DFT results

| Crystal | Space group | Case | Theory | Remark | Result |
|---|---|---|---|---|---|
| amorphous In-Ga-O with In:Ga = 2:1 | - | O atom (bonded to 1 In and 2 Ga; 3.32 Å from the defect) at interstitial H (charge -1; as a hydroxyl; nearest metals In at 2.4 Å, In at 2.5 Å, In at 2.5 Å, In at 2.9 Å and Ga at 3.2 Å) | r²SCAN | such values missed their lab check; a learned potential made the glass; it may ionize in a larger cell; metals trap two of the electrons, and in HSE06 such forms are almost never as stable as charge +1; includes a lasting rearrangement of the glass | ¹⁷O quadrupolar coupling constant C_Q 5.58 MHz; electric field gradient asymmetry parameter 0.28 |
| Ir | Fm3̄m, no. 225 | point defect K_{Ir} | PBEsol on r²SCAN geometries | not checked against measurements | heat of solution of K from bulk potassium 5.17 eV |
| amorphous oxide with a metal composition of In:Ga:Zn = 1:1:2 | - | O atom (bonded to 1 In, 1 Ga and 2 Zn; 2.94 Å from the defect) at an O vacancy (charge +2; the missing O was bonded to 4 Zn; nearest metals Zn at 1.9 Å, Zn at 2.2 Å, Zn at 2.4 Å, Zn at 2.7 Å and Zn at 2.9 Å) | LAK on r²SCAN geometries | such values missed their lab check; a learned potential made the glass | ¹⁷O quadrupolar coupling constant C_Q -2.95 MHz |
| CuAu-type InGaAs₂ | - | S_{As}-V_{Ga} associate, mostly random alloy modeled as a (001) monolayer superlattice of In and Ga, -2 charge state, Cs point symmetry | HSE06 at r²SCAN's lattice | - | bond length r(S–Ga) at the defect centre (64-site cell, one-point Brillouin-zone sampling) 2.364 angstrom |
| intergranular diffusion of fluorine along the Σ5(210)[001] symmetrical tilt boundary of bcc molybdenum | - | - | PBEsol | the same calculation in r2SCAN missed its lab check | E(substitutional F) − E(most stable F state there) 0.00 eV; energy of F in the interstitial position above its ground-state configuration there 0.06 eV |
| gas-phase formation of WO(OH)₃F and HF from WO(OH)₂F₂ and H₂O by protonolysis | - | - | r²SCAN-D4//ωB97X-D3(BJ) | the same calculation in ωB97M-V missed its lab check on transition metals' reaction enthalpies | molar reaction enthalpy Δ_rH at T = 298 K 31.4 kJ/mol |
| Ta(110)/w-ZnO(0001)/Ta(110) capacitor in short circuit | - | 8 cation planes, bcc Ta electrodes strained to the film, single domain | r²SCAN+rVV10 | the same calculation in HSE06 missed its lab check; an electrode reconstructed; an interface reacted; a band edge is near the Fermi level in r2SCAN+rVV10, so carriers may spill into the film | n-type SBH (polarization away from the interface) -0.95 eV; Schottky barrier for electrons Φ_Bn (P toward the contact) -0.32 eV; p-type SBH (polarization away from the interface) 2.13 eV; hole injection barrier at the electrode to which the polarization points 1.50 eV |
| shorted capacitor of wurtzite Al0.67Sc0.33N (0001) on Pt(111) and under Hf-ended HfN(111) | - | 8 cation planes thick, ordered alloy with zigzag chains of the rarer cation, fcc Pt and rock-salt HfN strained to fit the film, abrupt single-domain model | TASK on r²SCAN+rVV10 geometries | not checked against measurements; such voltages were far off in lab checks, mostly with the wrong sign | built-in potential difference at zero D field (electron SBH, top minus bottom) -1.53 V |
| TiAlN₂ | I4₁/amd, no. 141 | vanadium substituting for titanium, atomically ordered alloy | r²SCAN | - | Bader charge on V 1.56 e; magnetic moment on the V atom 1.69 Bohr magnetons; relaxation volume ΔV_rel -0.7 Å3; closest V-N contact 2.09 angstrom |
| Al₂SbAs | P4̄m2, no. 115 | point defect Si_{Sb}, chemically ordered alloy, growth conditions giving the lowest formation energy, Δμ(Si) = 0 eV, Δμ(Sb) = -0.48 eV with respect to elemental Si and Sb | r²SCAN+rVV10 with HSE06 band edges | not checked against measurements | defect formation energy of the 0 charge state for E_F at the valence band edge 1.16 eV; defect formation energy of the -1 charge state for E_F at the valence band edge 1.26 eV; formation energy (E_F = E_g/2) 0.60 eV |
| clean Si0.75Ge0.25(001)-2×1, strained to the lattice of Si (−1.0%) | - | reaction Sn (adatom) + Si (top layer) → Sn (top layer) + Si (adatom) (an adatom's exchange into the top layer), 2.36 nm² cell | r²SCAN+rVV10 | not checked against measurements; one random arrangement of the alloy | E_rxn 0.22 eV |
| interstitial N at the coincidence interface of tetragonal MoSi2(110) with N-terminated WC-type TaN(0001) | - | one solute atom per 0.71 nm², matched at 4:9 surface cells, rotated by 0.1°, TaN strained by 2.8% and 2.5% | RPBE | the same calculation in r2SCAN missed its lab check; an idealized interface, with no sites tried inside the TaN; the fracture surfaces are metastable | free-surface minus interface segregation energy per solute atom (Rice-Wang, negative = embrittling), with the solute on the MoSi₂ fracture surface -1.48 eV |
| anatase (TiO₂) | - | F_{O}-Mg_{Ti} associate, charge 0, spin 1/2, about C2v symmetry, nucleus: O with 3 Ti at 1.92 to 2.00 Å, 2.7 Å from the atom with the most spin, mean of 4 alike | r²SCAN on HSE06 geometries | this charge is never the stable one | ¹⁷O nuclear quadrupole coupling e²Qq/h -1.01 MHz; N↑ − N↓ in the atom's Voronoi cell 0.046 electrons |
| gas-phase reaction of SnCl₄ with (CH₃)₃CNH₂ to form Sn((CH₃)₃CNH)Cl₃ by proton transfer and HCl elimination | - | - | PW6B95-D3(BJ)//ωB97X-D3(BJ) | - | molar reaction enthalpy Δ_rH at T = 298 K 56.4 kJ/mol |
| wurtzite GaN | P63mc | Sn on Ga's site next to a vacancy of N, charge +1, spin 1/2, about C1 symmetry, nucleus: Ga with 4 N at 1.93 to 1.95 Å, 6.51 Å from the atom with the most spin | DD-PBE0 on HSE06 geometries | - | ⁶⁹Ga quadrupole coupling constant -5.25 MHz; N↑ − N↓ in the atom's Voronoi cell 0.006 electrons |
| oxygen vacancy in amorphous Ga–Sn–Zn–O (Ga:Sn:Zn = 1:2:4) | - | averaged over 3 sites whose O site has 1 Sn and 3 Zn neighbours | HSE06 | a learned potential made the glass; probably too shallow; leaves out levels buried in the valence band; some of its traps are shallow in r2SCAN, and may ionise in a larger cell | occupied KS defect level relative to the CBM, charge state 0 -1.14 eV |
| the reaction SiH3CH3* → CH3* + SiH3* on Si-terminated MnP-type RhSi(011) (axes b < a < c) precovered with 8.8 Cl per nm² | - | 1.58 nm² cell | harmonic transition-state theory on RPBE//rev-vdW-DF2 | the saddle has no imaginary mode on a rigid slab | log10 of the reverse rate constant in s⁻¹ at 300 °C, per site at unit coverages 3.2; log₁₀ of the reaction probability per gas-surface collision at 300 °C, without blocking by the layer -24.3 |
| uncharged 180° domain wall in a CuInP2S6-type monolayer of CuSbP2S6 | - | started between two rows of mobile ions, two walls per 2 cells | PBEsol | not checked against measurements; the wall may be at a saddle, and functionals differ widely | wall line energy γ_DW (negative values indicate a preference for stripes) -1.99 meV/Å; max. polar off-centering between DWs divided by the monodomain value 0.94 |
| amorphous In-Zn-O with In:Zn = 5:1 | - | In atom (bonded to 6 O at 2.12 to 2.59 Å), quenched structure 5, no defects | r²SCAN | such values missed their lab check, which had only other elements; a learned potential made the glass | ¹¹⁵In NQCC (C_Q) 150 MHz; electric field gradient asymmetry parameter 0.81 |
| amorphous oxide with a metal composition of In:Ga:Zn = 1:2:1 | - | Zn atom (bonded to 3 O and 1 H; to 4 O without the defect; 1.73 Å from the defect) at an O vacancy holding one H (charge -1; as H on metal; the missing O was bonded to 1 In and 2 Zn; nearest metals Zn at 1.7 Å, Zn at 1.9 Å, In at 2.3 Å, Ga at 3.3 Å and Ga at 3.7 Å) | HSE06 on r²SCAN geometries | such values missed their lab check; a learned potential made the glass; metals trap two of the electrons, and in HSE06 such forms are almost never as stable as charge +1 | ⁶⁷Zn quadrupole coupling C_Q (eQV_zz/h) 17.7 MHz |
| hydroxylated α-Al₂O₃(0001) with 15.3 bridging OH/nm² | - | reaction O-H* + O-SiH(NMe2)2* → (O)2SiH(NMe2)* + HNMe2 (later ligand exchange; following O-H* + SiH(NMe2)3 → O-SiH(NMe2)2* + HNMe2; the grafted Si is bonded to one O of the surface), 1.37 nm² supercell | rev-vdW-DF2//r²SCAN+rVV10 | not checked against measurements; other bonds change too | reaction energy including product desorption 0.61 eV |
| the gas-phase protolysis BH2Br + H2 → BH3 + HBr | - | - | PW6B95-D3(BJ)//ωB97X-D3(BJ) | - | molar reaction enthalpy Δ_rH at T = 298 K 81.2 kJ/mol |
| reaction Cu(Me-amd)* → Cu(CH3NC(CH3)NCH2)* + H* on Al-terminated θ-CuAl2(001) precovered with 21.9 Cu per nm² | - | 1.46 nm² cell, Me-amd: N,N'-dimethylacetamidinate | r²SCAN+rVV10//rev-vdW-DF2 | the same calculation in rev-vdW-DF2 missed its lab check on clean surfaces' barriers; the layer has a lower arrangement that the search missed; the surface itself rearranges; counts from the reactant's rearranged layer; the top may be too high, as its layer is in a higher form than the reactant's; the layer is metastable; the clean surface was searched harder than the layer; the clean surface's value is doubtful | coverage-induced shift of the transition-state energy from its clean-surface value, both relative to the gas phase 0.03 eV |
| zinc-blende GeSi | - | point defect Bᵢ, ordered host, defect in charge state +1 | HSE06 (partly with r²SCAN force constants) + T-matrix | not checked against measurements; from a small supercell, whose images affect the defect strongly; the real, disordered material conducts heat much less well | lowest-lying phonon scattering resonance frequency, phase-shift derived, sharp or broad 3.7 THz |